Formula  Symmetry  System  Method  Remark  EA [eV]  experiment
ordered GaTe₀.₅Se₀.₅  P-3m1, #164  2D slab, 3 layers  DFT (LDA)  doubtful  4.45  -
(11-20) ordered Si₀.₅Ge₀.₂₅Sn₀.₂₅ surface  R3m, #160  6.1 Å film, hydrogen-capped  DFT-PBE  -  3.33  -
Bi₂Te₃ (bismuth telluride)  R-3m, #166  2D slab, 3 layers  DFT-HSE06  -  4.37  Bi2Te3 (R-3m): electron affinity = 5.2 eV
(10-10) ordered Mg₀.₅Zn₀.₅O surface  R-3m, #166  4.4 Å film  DFT-PBE  -  3.28  -
(110) rutile hafnium oxide surface  -  10.1 Å film  DFT-r2SCAN  -  3.92  HfO2 (phase not stated): electron affinity = 2.7 eV
ordered Hf₀.₅Zr₀.₅Se₂  -  Hf_Zr⁰ in a sheet, 24-atom cell  HSE03  -  4.89  -
(11-20) ferroelectric lithium niobate surface  -  10.3 Å film  vdW-DF-cx  -  3.90  LiNbO3 (R3c): electron affinity = 1.5 eV
WSSe  R3m, #160  2D slab, 4 layers  DFT-r2SCAN  doubtful  3.32  -
SrCl2  -  (010) film, about 13 Å thick, with I for the outermost Cl  DFT-HSE06  -  2.43  -
Bi2Sb2SeSTe4  Cm  sheet, 1 layer  PBE0@PBE  doubtful  4.29  -
Cd2Zn3S3Te2  R3m  (11-20) surface, 6.1 Å film  PBE+D3  -  3.66  -
Sr2HfSiO6  Fm-3m  (110) surface, 8.2 Å film  r²SCAN+D3(BJ)  -  3.70  -
V₂MoO₈  -  Hf_V (site 2 of 2) in a sheet, 1 in 6  DFT-PBE  doubtful  7.97  -
Li9Bi2Sb  Immm  (001) surface, 14.0 Å film  HSE06@PBE  -  2.83  -
(11-20) 2H-LiNbS₂ surface  -  8.3 Å film  DFT-PBEsol  -  4.06  -
(11-20) HfZr₂S₆ surface  P-3m1, #164  7.0 Å film  DFT-PBE  -  4.56  -